Simulation summary

Within PBEsol, wurtzite AlN doped with Zr (6.25% of cation sites), charge-compensated by cation vacancies (2.08% of cation sites) ((0001) film at -1% biaxial strain, one quasi-random Al44Zr3N48 cell, single domain) (remark: not checked against measurements) is found to have a piezoelectric constant e33 of 2.12 C/m², a piezoelectric constant e31 of -0.71 C/m², a piezoelectric constant e15 of -0.38 C/m² and a piezoelectric constant e31,f of a clamped film of -1.48 C/m².
Within LDA, wz-ZnO:Li,Al with 4.17% Li and 4.17% Al as percentages of all cation sites (stress-free, one quasi-random Zn44Li2Al2O48 cell, single domain) (remark: not checked against measurements) is found to have a piezoelectric constant e33 of 1.30 C/m², a piezoelectric constant e31 of -0.68 C/m², a piezoelectric constant e15 of -0.52 C/m² and a piezoelectric constant e31,f of a clamped film of -1.34 C/m².
Within PBEsol, orthorhombic Pca2_1 Hf0.5Zr0.5O2 with La and Si on 6.25% and 3.12% of the cation sites and compensating V_O on 1.56% of the O sites (stress-free, one quasi-random Zr15Hf14La2SiO63 cell, single domain, axis 1 the long one and 3 along the polarization as counted from fluorite) (remark: not checked against measurements) is found to have a piezoelectric constant e33 of -1.05 C/m², a piezoelectric constant e31 of -0.88 C/m², a piezoelectric constant e32 of -1.37 C/m², a piezoelectric constant e15 of 0.07 C/m² and a piezoelectric constant e24 of 0.78 C/m².
wurtzite Al0.75Sc0.25N co-doped with 4.17% C and 4.17% O on the anion sublattice (stress-free, one quasi-random Al36Sc12C2N44O2 cell, single domain) was studied in r²SCAN (remark: not checked against measurements), where its piezoelectric constant e33 equals 2.42 C/m², its piezoelectric constant e31 equals -0.79 C/m², its piezoelectric constant e15 equals -0.24 C/m² and its piezoelectric constant e31,f of a clamped film equals -2.04 C/m².
Pca2₁ Hf0.5Zr0.5O2 with 3.12% Ba on cation sites, compensated by vacancies on 1.56% of O sites (stress-free, one quasi-random Zr16Hf15BaO63 cell, single domain, axis 1 the long one and 3 along the polarization as counted from fluorite) was studied in PBEsol (remark: not checked against measurements), where its piezoelectric constant e33 equals -1.43 C/m², its piezoelectric constant e31 equals -1.52 C/m², its piezoelectric constant e32 equals -1.72 C/m², its piezoelectric constant e15 equals -0.25 C/m² and its piezoelectric constant e24 equals 0.64 C/m².
wz-AlN:Ca,Zr with 16.7% Ca and 16.7% Zr as percentages of all cation sites ((0001) film at -3% biaxial strain, one quasi-random Al32Ca8Zr8N48 cell, single domain) was studied in LDA (remark: not checked against measurements), where its piezoelectric constant e33 equals 1.26 C/m², its piezoelectric constant e31 equals -0.94 C/m², its piezoelectric constant e15 equals -0.66 C/m² and its piezoelectric constant e31,f of a clamped film equals -1.53 C/m².
Within PBEsol, wurtzite AlN doped with Hf (6.25% of cation sites), charge-compensated by cation vacancies (2.08% of cation sites) ((0001) film at -2% biaxial strain, one quasi-random Al44Hf3N48 cell, single domain) (remark: not checked against measurements) is found to have a piezoelectric constant e33 of 1.35 C/m², a piezoelectric constant e31 of -0.70 C/m², a piezoelectric constant e15 of -0.50 C/m² and a piezoelectric constant e31,f of a clamped film of -1.12 C/m².
polar orthorhombic HfO2 (space group Pca2_1) with 12.5% of the cations replaced by Y and 12.5% by Nb (stress-free, one quasi-random Hf24Y4Nb4O64 cell, single domain, axis 1 the long one and 3 along the polarization as counted from fluorite) was studied in HSE06 (remark: not checked against measurements), where its piezoelectric constant e33 equals -1.66 C/m², its piezoelectric constant e31 equals -2.75 C/m², its piezoelectric constant e32 equals -1.83 C/m², its piezoelectric constant e15 equals -0.46 C/m² and its piezoelectric constant e24 equals 0.64 C/m².
polar orthorhombic Hf0.5Zr0.5O2 (space group Pca2_1) with 6.25% of the cations replaced by Ca and 12.5% by Nb (stress-free, one quasi-random Hf13Zr13Nb4Ca2O64 cell, single domain, axis 1 the long one and 3 along the polarization as counted from fluorite) was studied in HSE06 (remark: not checked against measurements), where its piezoelectric constant e33 equals -1.69 C/m², its piezoelectric constant e31 equals -2.57 C/m², its piezoelectric constant e32 equals -1.85 C/m², its piezoelectric constant e15 equals -0.29 C/m² and its piezoelectric constant e24 equals 0.86 C/m².
wurtzite-structure AlN with 6.25% anion-site occupancy by oxygen and 2.08% charge-compensating metal-site vacancies ((0001) film at -2% biaxial strain, Al47N45O3 cell, single domain) was studied in r2SCAN+rVV10 (remark: not checked against measurements), where its piezoelectric constant e33 equals 1.14 C/m², its piezoelectric constant e31 equals -0.74 C/m², its piezoelectric constant e15 equals -0.46 C/m² and its piezoelectric constant e31,f of a clamped film equals -1.03 C/m².
polar orthorhombic (Pca21) HfO2 with Sr on 3.12% of the cation sites and compensating vacancies on 1.56% of the O sites ((001) film at -1% biaxial strain, one quasi-random Hf31SrO63 cell, single domain, axis 1 the long one and 3 along the polarization as counted from fluorite) was studied in LDA (remark: not checked against measurements), where its piezoelectric constant e33 equals -1.24 C/m², its piezoelectric constant e31 equals -0.88 C/m², its piezoelectric constant e32 equals -1.47 C/m², its piezoelectric constant e15 equals -0.06 C/m² and its piezoelectric constant e24 equals 0.69 C/m².
Within r²SCAN, Sc/H co-substituted polar orthorhombic HfO2, Sc at 3.12% of the cation sublattice and H at 1.56% of the anion sublattice (stress-free, one quasi-random Hf31ScO63H cell, single domain, axis 1 the long one and 3 along the polarization as counted from fluorite) (remark: not checked against measurements) is found to have a piezoelectric constant e33 of -1.20 C/m², a piezoelectric constant e31 of -1.75 C/m², a piezoelectric constant e32 of -1.42 C/m², a piezoelectric constant e15 of -0.29 C/m² and a piezoelectric constant e24 of 0.59 C/m².
Within HSE06, wurtzite Al0.75Sc0.25N alloyed with Gd at 16.7% of the cation sites (stress-free, one quasi-random Al28Sc12Gd8N48 cell, single domain) (remark: not checked against measurements) is found to have a piezoelectric constant e33 of 2.35 C/m², a piezoelectric constant e31 of -0.70 C/m², a piezoelectric constant e15 of -0.31 C/m² and a piezoelectric constant e31,f of a clamped film of -2.16 C/m².
Within PBEsol, polar orthorhombic (Pca21) HfO2 with uncompensated vacancies on 4.69% of the O sites (stress-free, Hf32O61 cell, single domain, axis 1 the long one and 3 along the polarization as counted from fluorite) (remark: not checked against measurements) is found to have a piezoelectric constant e33 of -1.74 C/m², a piezoelectric constant e31 of -1.31 C/m², a piezoelectric constant e32 of -1.37 C/m², a piezoelectric constant e15 of -0.15 C/m² and a piezoelectric constant e24 of 0.71 C/m².
Pca2₁ ZrO2 with 6.25% Pb on cation sites, compensated by vacancies on 3.12% of O sites (stress-free, one quasi-random Zr30Pb2O62 cell, single domain, axis 1 the long one and 3 along the polarization as counted from fluorite) was studied in LDA (remark: not checked against measurements), where its piezoelectric constant e33 equals -1.64 C/m², its piezoelectric constant e31 equals -1.24 C/m², its piezoelectric constant e32 equals -1.95 C/m², its piezoelectric constant e15 equals -0.14 C/m² and its piezoelectric constant e24 equals 0.71 C/m².
wurtzite Al0.75Sc0.25N with Ti on 8.33% of the cation sites and C on 8.33% of the anion sites (stress-free, one quasi-random Al32Sc12Ti4C4N44 cell, single domain) was studied in LDA (remark: not checked against measurements), where its piezoelectric constant e33 equals 2.94 C/m², its piezoelectric constant e31 equals -0.79 C/m², its piezoelectric constant e15 equals -0.22 C/m² and its piezoelectric constant e31,f of a clamped film equals -2.87 C/m².